First-principles data

crystal	space group	system	method	remark	result	observed
(110) tetragonal In2GeSe surface	I-42d, #122	-	r2SCAN meta-GGA	on (110), C next to In, H to Se	energy of CH4's fragments side by side in r2SCAN 1.50 eV	-
2H-zinc sulfide	-	-	r2SCAN meta-GGA	-	density 4.13 g/cm³; energy above competing phases -598 meV/atom; cohesive energy 3.18 eV/atom	density = 4.09 g/cm³ (wurtzite 2H, X-ray density); ZnS (phase not stated): cohesive energy = 147 kcal/mol
orthorhombic VGd3O6	Cmc2_1, #36	-	r2SCAN meta-GGA	-	formation energy -3.42 eV/atom	-
tetragonal Ag4Sc	I4/m, #87	H_i	r2SCAN meta-GGA	-	change of the cell's net moment with one H atom added 0.00 μB	-
tetragonal Zn2GeTe4	I-42m, #121	-	HSE06 hybrid DFT	-	calculated least direct gap 1.60 eV; calculated band gap with spin-orbit coupling 0.85 eV	-
orthorhombic GaZnAg2	Pmm2, #25	-	r2SCAN meta-GGA	-	formation energy 0.01 eV/atom	-
cubic SnZrCu2	Fm-3m, #225	-	r2SCAN meta-GGA	-	formation energy -0.17 eV/atom	-
Li2Tl2GeTe4	Fmm2	-	r2SCAN+rVV10	-	bulk modulus 25 GPa	-